Simulation summary

r2SCAN meta-GGA gives O₆PaRa₂Sc (Fm3̄m, no. 225) a calculated least direct gap with spin-orbit coupling of 3.50 eV. r2SCAN+rVV10 gives Ba8AuBi5 (I-4) a calculated least direct gap with spin-orbit coupling of 0.47 eV.